Relaxed structures from a DFT study of interstitial Ca at the 90° Shockley partial in Si (Fd-3m)

They can include metastable forms and reference structures, such as a clean host or a free molecule. Learned potentials proposed many of the starting structures, and made any amorphous part.

The defect in the dipole's cell (CaSi576), relaxed in r2SCAN:
577
Lattice="18.8433 -18.9121 -0.0004 21.0148 18.9121 -0.0003 0 0 15.3992" pbc="T T T"
Si 16.454 -13.006 0.026
Si 23.097 -12.974 0.04
Si 18.67 -12.209 0.027
Si 25.27 -12.129 0.04
Si 11.925 -9.868 0.018
Si 25.25 -9.787 0
Si 7.48 -6.656 0.039
Si 9.71 -5.793 0.036
Si 35.909 0.38 0.02
Si 30.659 3.404 0.01
Si 30.687 5.812 0.007
Si 32.933 6.639 0.019
Si 26.25 9.065 0.001
Si 28.492 9.858 0.022
Si 15.199 12.164 0.033
Si 21.773 12.205 0.021
Si 17.393 12.942 0.002
Si 23.984 13 0.033
Si 17.331 15.276 0.011
Si 19.485 16.142 0.046
Si 21.022 -16.145 0.076
Si 16.555 -15.365 0.06
Si 9.702 -3.375 0.059
Si 5.088 -2.745 0.089
Si 38.114 -0.403 0.063
Si 35.363 2.71 0.061
Si 8.647 2.907 0.125
Si 4.353 3.581 0.087
Si 23.896 15.359 0.064
Si 32.085 -2.952 0.172
Si 4.761 -0.388 0.235
Si 2.511 0.409 0.15
Si 9.095 0.628 0.519
Si 32.735 -0.626 0.745
Si 11.356 0.634 1.425
Si 15.724 -0.398 1.706
Si 13.147 -3.48 1.824
Si 15.443 -2.746 1.829
Si 34.821 -0.607 1.83
Si 22.335 -0.386 1.819
Si 28.821 -0.366 1.818
Si 17.979 0.392 1.784
Si 24.571 0.425 1.813
Si 18.266 2.74 1.836
Si 11.771 2.917 1.787
Si 13.983 3.602 1.813
Si 15.274 -12.27 1.941
Si 15.27 -9.883 1.917
Si 21.957 -9.834 1.921
Si 28.527 -9.782 1.882
Si 17.506 -9.083 1.913
Si 10.812 -9.037 1.944
Si 24.155 -9.014 1.92
Si 30.754 -6.762 1.89
Si 17.546 -6.714 1.88
Si 24.183 -6.666 1.89
Si 10.829 -6.63 1.95
Si 13.084 -5.862 1.875
Si 19.779 -5.915 1.882
Si 26.394 -5.875 1.882
Si 19.883 -3.554 1.853
Si 26.478 -3.527 1.861
Si 28.699 -2.758 1.884
Si 22.115 -2.741 1.859
Si 24.924 2.765 1.866
Si 20.5 3.548 1.856
Si 27.22 3.512 1.88
Si 34.046 5.799 1.944
Si 14.049 5.942 1.854
Si 20.622 5.905 1.882
Si 27.312 5.885 1.902
Si 29.579 6.628 1.948
Si 16.258 6.698 1.875
Si 22.853 6.703 1.894
Si 9.689 6.813 1.868
Si 16.291 9.04 1.912
Si 29.604 9.032 1.947
Si 22.9 9.064 1.92
Si 11.908 9.829 1.876
Si 18.49 9.837 1.916
Si 25.13 9.853 1.93
Si 18.47 12.186 1.947
Si 17.706 -16.153 1.984
Si 19.901 -15.349 1.992
Si 19.793 -12.993 1.955
Si 21.991 -12.19 1.958
Si 32.959 -6.038 1.998
Si 6.328 -5.886 1.969
Si 6.261 -3.513 2.003
Si 35.144 -2.917 1.979
Si 8.479 -2.648 2.019
Si 39.06 0.403 2.038
Si 31.717 2.644 2.003
Si 5.446 2.775 2.022
Si 34.068 3.382 1.962
Si 7.571 3.673 2.037
Si 7.512 6.006 1.97
Si 25.117 12.221 1.955
Si 20.664 12.991 1.952
Si 20.573 15.345 1.98
Si 22.763 16.151 1.995
Si 32.979 -3.724 2.141
Si 1.449 -0.401 2.07
Si 31.15 0.332 2.243
Si 5.824 0.427 2.185
Si 8.099 -0.309 2.378
Si 12.364 -0.304 3.421
Si 14.651 0.406 3.603
Si 12.027 -2.649 3.74
Si 19.046 -0.404 3.721
Si 25.583 -0.384 3.749
Si 27.799 0.401 3.749
Si 14.984 2.751 3.731
Si 10.771 3.768 3.738
Si 18.631 -9.858 3.841
Si 25.231 -9.811 3.848
Si 14.162 -9.066 3.837
Si 20.847 -9.057 3.84
Si 27.427 -9.032 3.809
Si 14.195 -6.682 3.803
Si 20.879 -6.698 3.81
Si 27.432 -6.711 3.806
Si 29.649 -6.026 3.8
Si 16.447 -5.913 3.8
Si 23.094 -5.889 3.811
Si 29.668 -3.718 3.798
Si 16.543 -3.548 3.761
Si 23.192 -3.535 3.783
Si 18.802 -2.758 3.773
Si 25.412 -2.739 3.786
Si 21.289 0.409 3.751
Si 28.303 2.721 3.837
Si 21.581 2.758 3.781
Si 17.206 3.536 3.762
Si 23.838 3.558 3.799
Si 17.319 5.892 3.798
Si 23.956 5.918 3.819
Si 10.778 6.074 3.782
Si 19.534 6.692 3.81
Si 26.208 6.691 3.833
Si 12.995 6.753 3.783
Si 19.579 9.047 3.84
Si 13.003 9.075 3.807
Si 21.791 9.848 3.848
Si 21.018 -16.151 3.923
Si 16.524 -15.382 3.886
Si 16.437 -13.019 3.867
Si 23.089 -12.985 3.888
Si 18.657 -12.22 3.869
Si 25.259 -12.146 3.888
Si 11.925 -9.871 3.863
Si 7.482 -6.658 3.889
Si 9.712 -5.794 3.887
Si 9.704 -3.376 3.908
Si 5.088 -2.747 3.939
Si 37.895 -0.415 3.906
Si 35.576 0.348 3.886
Si 35.312 2.713 3.88
Si 4.348 3.574 3.935
Si 30.682 5.82 3.904
Si 32.932 6.635 3.874
Si 26.251 9.067 3.854
Si 15.214 9.806 3.852
Si 28.494 9.856 3.876
Si 15.202 12.129 3.913
Si 21.771 12.206 3.876
Si 17.376 12.958 3.887
Si 23.984 13 3.884
Si 23.894 15.357 3.916
Si 19.472 16.152 3.913
Si 31.799 -2.86 3.999
Si 2.514 0.407 3.997
Si 8.647 2.906 3.974
Si 30.645 3.422 3.951
Si 17.324 15.301 3.95
Si 4.764 -0.39 4.084
Si 31.184 -0.614 4.425
Si 9.097 0.627 4.369
Si 11.357 0.634 5.276
Si 28.993 -0.618 5.463
Si 15.72 -0.398 5.555
Si 17.972 0.392 5.632
Si 11.77 2.917 5.638
Si 28.524 -9.781 5.732
Si 30.741 -6.765 5.738
Si 17.557 -6.7 5.729
Si 24.159 -6.695 5.741
Si 13.086 -5.863 5.724
Si 19.79 -5.906 5.731
Si 26.363 -5.925 5.73
Si 26.417 -3.592 5.718
Si 13.148 -3.48 5.673
Si 19.894 -3.547 5.702
Si 28.625 -2.907 5.705
Si 15.443 -2.747 5.679
Si 22.129 -2.738 5.71
Si 22.35 -0.385 5.683
Si 24.588 0.422 5.695
Si 18.266 2.74 5.685
Si 24.927 2.765 5.729
Si 20.5 3.548 5.706
Si 13.982 3.603 5.663
Si 14.047 5.943 5.705
Si 20.623 5.905 5.732
Si 16.258 6.693 5.731
Si 22.853 6.704 5.746
Si 9.687 6.813 5.719
Si 11.905 9.829 5.732
Si 17.684 -16.155 5.816
Si 19.884 -15.357 5.831
Si 13.088 -13.033 5.798
Si 19.781 -13.001 5.8
Si 15.314 -12.223 5.79
Si 21.979 -12.201 5.804
Si 15.293 -9.851 5.765
Si 21.944 -9.848 5.77
Si 17.524 -9.063 5.761
Si 10.815 -9.039 5.794
Si 24.139 -9.037 5.769
Si 10.831 -6.632 5.799
Si 32.928 -5.982 5.815
Si 6.331 -5.887 5.82
Si 35.013 -2.774 5.837
Si 38.998 0.397 5.832
Si 27.216 3.528 5.764
Si 34.171 3.507 5.816
Si 27.312 5.896 5.767
Si 7.51 6.004 5.82
Si 29.577 6.644 5.824
Si 16.291 9.032 5.773
Si 29.604 9.041 5.808
Si 22.901 9.065 5.77
Si 18.489 9.834 5.771
Si 25.13 9.856 5.78
Si 18.468 12.183 5.807
Si 25.118 12.223 5.805
Si 20.658 12.999 5.802
Si 20.573 15.356 5.837
Si 22.762 16.154 5.844
Si 32.881 -3.653 5.895
Si 6.264 -3.514 5.851
Si 8.481 -2.648 5.867
Si 1.408 -0.402 5.883
Si 34.618 -0.43 5.895
Si 31.943 2.669 5.861
Si 5.446 2.774 5.87
Si 7.57 3.672 5.886
Si 5.829 0.428 6.03
Si 8.102 -0.309 6.227
Si 32.36 0.342 6.179
Si 12.366 -0.304 7.272
Si 28.043 0.309 7.462
Si 14.652 0.407 7.455
Si 16.451 -5.91 7.649
Si 29.669 -3.713 7.648
Si 16.546 -3.547 7.611
Si 23.2 -3.527 7.639
Si 18.805 -2.758 7.623
Si 25.42 -2.73 7.637
Si 12.028 -2.649 7.589
Si 19.036 -0.404 7.567
Si 25.736 -0.385 7.562
Si 21.273 0.41 7.594
Si 28.378 2.664 7.644
Si 14.983 2.752 7.581
Si 21.578 2.758 7.632
Si 17.206 3.532 7.612
Si 10.771 3.769 7.588
Si 17.32 5.885 7.649
Si 10.778 6.075 7.632
Si 12.996 6.754 7.635
Si 16.56 -15.356 7.742
Si 16.459 -12.996 7.719
Si 23.085 -12.987 7.735
Si 18.673 -12.205 7.722
Si 25.257 -12.148 7.738
Si 11.931 -9.863 7.717
Si 18.64 -9.845 7.692
Si 25.23 -9.813 7.699
Si 14.169 -9.059 7.688
Si 20.854 -9.049 7.692
Si 27.426 -9.032 7.661
Si 7.483 -6.654 7.743
Si 14.198 -6.677 7.654
Si 20.885 -6.691 7.662
Si 27.433 -6.711 7.658
Si 29.652 -6.021 7.658
Si 23.099 -5.882 7.663
Si 9.714 -5.794 7.736
Si 35.364 2.752 7.744
Si 23.835 3.56 7.652
Si 30.713 5.788 7.742
Si 23.955 5.92 7.671
Si 32.948 6.649 7.726
Si 19.534 6.689 7.66
Si 26.204 6.704 7.685
Si 19.581 9.043 7.688
Si 13.003 9.076 7.659
Si 26.251 9.076 7.706
Si 15.204 9.838 7.692
Si 21.792 9.849 7.696
Si 28.495 9.862 7.733
Si 15.178 12.173 7.737
Si 21.773 12.208 7.72
Si 17.358 12.992 7.72
Si 23.985 13.003 7.731
Si 21.009 -16.15 7.764
Si 9.705 -3.376 7.758
Si 31.811 -2.862 7.825
Si 5.092 -2.743 7.784
Si 37.983 -0.396 7.782
Si 2.495 0.405 7.816
Si 35.736 0.401 7.774
Si 8.647 2.907 7.824
Si 30.72 3.372 7.768
Si 4.342 3.572 7.781
Si 17.271 15.344 7.754
Si 23.901 15.362 7.761
Si 19.446 16.157 7.755
Si 4.752 -0.388 7.916
Si 31.377 -0.574 8.186
Si 9.1 0.629 8.217
Si 11.358 0.636 9.126
Si 29.146 -0.551 9.317
Si 15.722 -0.399 9.407
Si 13.148 -3.48 9.524
Si 28.67 -2.838 9.549
Si 15.445 -2.746 9.529
Si 22.36 -0.384 9.502
Si 17.976 0.39 9.486
Si 24.607 0.409 9.472
Si 18.265 2.738 9.536
Si 11.77 2.919 9.488
Si 13.982 3.606 9.514
Si 15.324 -12.215 9.642
Si 15.298 -9.845 9.617
Si 21.954 -9.837 9.621
Si 28.524 -9.781 9.583
Si 17.528 -9.059 9.613
Si 10.817 -9.036 9.646
Si 24.149 -9.024 9.62
Si 30.745 -6.763 9.59
Si 17.56 -6.696 9.58
Si 24.175 -6.679 9.592
Si 13.087 -5.862 9.575
Si 19.792 -5.903 9.582
Si 26.38 -5.897 9.581
Si 26.458 -3.557 9.563
Si 19.896 -3.545 9.554
Si 22.129 -2.735 9.559
Si 24.95 2.754 9.561
Si 20.497 3.546 9.555
Si 27.249 3.509 9.558
Si 14.047 5.947 9.556
Si 20.622 5.901 9.581
Si 27.325 5.881 9.593
Si 16.257 6.7 9.574
Si 22.85 6.705 9.594
Si 9.686 6.813 9.57
Si 16.289 9.041 9.606
Si 22.9 9.066 9.618
Si 11.907 9.831 9.585
Si 18.487 9.842 9.61
Si 25.128 9.861 9.63
Si 18.467 12.193 9.631
Si 20.661 12.998 9.644
Si 17.71 -16.141 9.673
Si 19.904 -15.345 9.686
Si 13.1 -13.027 9.651
Si 19.794 -12.99 9.652
Si 21.99 -12.191 9.656
Si 10.832 -6.63 9.65
Si 32.93 -5.968 9.668
Si 6.329 -5.879 9.668
Si 32.881 -3.639 9.736
Si 6.264 -3.508 9.7
Si 35.02 -2.763 9.68
Si 8.482 -2.647 9.716
Si 1.46 -0.396 9.74
Si 34.707 -0.408 9.725
Si 39.082 0.416 9.689
Si 31.98 2.641 9.706
Si 5.44 2.775 9.718
Si 34.19 3.516 9.667
Si 7.566 3.672 9.735
Si 7.509 6.004 9.67
Si 29.594 6.619 9.658
Si 29.612 9.026 9.654
Si 25.118 12.227 9.653
Si 20.575 15.353 9.666
Si 22.766 16.154 9.686
Si 5.822 0.428 9.869
Si 32.464 0.323 10.034
Si 8.098 -0.307 10.069
Si 12.364 -0.304 11.122
Si 27.868 0.409 11.09
Si 14.651 0.406 11.304
Si 12.027 -2.649 11.44
Si 19.055 -0.405 11.416
Si 25.649 -0.377 11.393
Si 21.301 0.408 11.435
Si 14.983 2.75 11.43
Si 10.77 3.77 11.438
Si 18.645 -9.841 11.543
Si 25.233 -9.808 11.549
Si 14.169 -9.059 11.539
Si 20.859 -9.045 11.543
Si 27.429 -9.026 11.511
Si 14.198 -6.677 11.505
Si 20.888 -6.688 11.513
Si 27.437 -6.704 11.507
Si 29.653 -6.01 11.508
Si 16.451 -5.909 11.5
Si 23.102 -5.88 11.513
Si 29.681 -3.7 11.483
Si 16.546 -3.545 11.462
Si 23.208 -3.525 11.488
Si 18.806 -2.757 11.472
Si 25.431 -2.728 11.484
Si 28.363 2.7 11.482
Si 21.583 2.757 11.475
Si 17.204 3.537 11.461
Si 23.839 3.552 11.481
Si 17.318 5.893 11.496
Si 23.956 5.915 11.512
Si 10.778 6.077 11.483
Si 19.534 6.689 11.505
Si 26.206 6.692 11.516
Si 12.995 6.759 11.488
Si 19.581 9.043 11.528
Si 13.004 9.084 11.512
Si 26.251 9.068 11.548
Si 15.212 9.826 11.535
Si 21.791 9.848 11.544
Si 21.017 -16.146 11.622
Si 16.576 -15.346 11.598
Si 16.468 -12.988 11.571
Si 23.09 -12.982 11.588
Si 18.681 -12.199 11.574
Si 25.261 -12.143 11.589
Si 11.931 -9.865 11.568
Si 7.481 -6.652 11.587
Si 9.712 -5.792 11.586
Si 9.704 -3.374 11.608
Si 5.091 -2.743 11.634
Si 38.062 -0.395 11.619
Si 35.844 0.418 11.572
Si 35.385 2.757 11.592
Si 30.731 3.338 11.604
Si 4.348 3.577 11.635
Si 30.717 5.768 11.59
Si 32.949 6.645 11.575
Si 28.492 9.863 11.57
Si 15.2 12.155 11.564
Si 21.774 12.206 11.565
Si 17.377 12.979 11.559
Si 23.985 13.002 11.58
Si 17.31 15.328 11.568
Si 23.899 15.36 11.608
Si 19.476 16.153 11.593
Si 31.81 -2.827 11.667
Si 2.531 0.413 11.674
Si 8.644 2.908 11.674
Si 4.774 -0.385 11.772
Si 31.289 -0.537 11.953
Si 9.09 0.628 12.067
Si 28.768 -0.492 12.962
Si 11.352 0.633 12.974
Si 15.725 -0.399 13.254
Si 17.98 0.391 13.329
Si 24.604 0.42 13.341
Si 11.769 2.916 13.337
Si 28.53 -9.771 13.433
Si 17.559 -6.696 13.43
Si 24.169 -6.683 13.444
Si 30.76 -6.739 13.434
Si 13.085 -5.863 13.425
Si 19.792 -5.902 13.432
Si 26.376 -5.907 13.432
Si 26.442 -3.573 13.427
Si 13.147 -3.48 13.374
Si 19.896 -3.544 13.402
Si 28.641 -2.829 13.372
Si 15.443 -2.747 13.379
Si 22.13 -2.732 13.406
Si 22.36 -0.379 13.367
Si 18.268 2.74 13.383
Si 24.925 2.763 13.409
Si 20.501 3.547 13.401
Si 27.215 3.515 13.39
Si 13.982 3.601 13.362
Si 14.049 5.941 13.403
Si 20.623 5.905 13.429
Si 27.311 5.886 13.438
Si 16.257 6.7 13.426
Si 22.853 6.702 13.44
Si 9.69 6.821 13.421
Si 11.909 9.847 13.44
Si 17.709 -16.144 13.532
Si 19.903 -15.344 13.543
Si 13.103 -13.024 13.502
Si 19.794 -12.99 13.507
Si 15.327 -12.214 13.494
Si 21.99 -12.191 13.509
Si 15.298 -9.845 13.468
Si 21.953 -9.838 13.474
Si 17.528 -9.058 13.464
Si 10.813 -9.038 13.494
Si 24.149 -9.025 13.471
Si 10.83 -6.63 13.5
Si 32.963 -5.998 13.496
Si 6.328 -5.884 13.518
Si 32.95 -3.675 13.524
Si 35.085 -2.803 13.5
Si 34.882 -0.438 13.495
Si 39.125 0.419 13.538
Si 34.211 3.517 13.525
Si 7.513 6.01 13.521
Si 29.574 6.637 13.481
Si 16.29 9.042 13.459
Si 29.603 9.038 13.491
Si 22.9 9.063 13.466
Si 18.493 9.828 13.455
Si 25.13 9.853 13.477
Si 18.478 12.173 13.471
Si 25.117 12.222 13.503
Si 20.668 12.991 13.494
Si 20.583 15.346 13.515
Si 22.772 16.153 13.537
Si 6.26 -3.511 13.551
Si 8.478 -2.647 13.568
Si 1.489 -0.395 13.591
Si 31.998 2.647 13.564
Si 5.446 2.778 13.572
Si 7.571 3.676 13.587
Si 5.821 0.43 13.733
Si 32.692 0.341 13.761
Si 8.096 -0.307 13.927
Ca 30.393 -0.798 14.932
Si 12.366 -0.304 14.971
Si 27.835 0.404 15.135
Si 14.654 0.405 15.153
Si 16.447 -5.912 15.35
Si 16.543 -3.548 15.311
Si 23.189 -3.53 15.339
Si 18.802 -2.758 15.321
Si 25.411 -2.737 15.339
Si 12.026 -2.649 15.289
Si 19.044 -0.404 15.267
Si 25.618 -0.387 15.283
Si 21.284 0.41 15.287
Si 28.312 2.722 15.32
Si 14.985 2.75 15.279
Si 21.579 2.759 15.328
Si 17.207 3.535 15.31
Si 23.833 3.557 15.338
Si 10.771 3.768 15.287
Si 17.32 5.89 15.346
Si 10.78 6.074 15.331
Si 12.998 6.751 15.333
Si 18.636 -9.85 15.394
Si 14.163 -9.065 15.388
Si 20.852 -9.051 15.394
Si 27.453 -8.996 15.363
Si 14.195 -6.681 15.355
Si 20.881 -6.693 15.363
Si 27.469 -6.66 15.359
Si 23.095 -5.884 15.364
Si 29.701 -5.945 15.358
Si 29.769 -3.599 15.372
Si 23.954 5.917 15.365
Si 19.535 6.691 15.358
Si 26.206 6.689 15.373
Si 19.58 9.047 15.385
Si 13.008 9.073 15.355
Si 15.211 9.831 15.39
Si 21.793 9.846 15.395
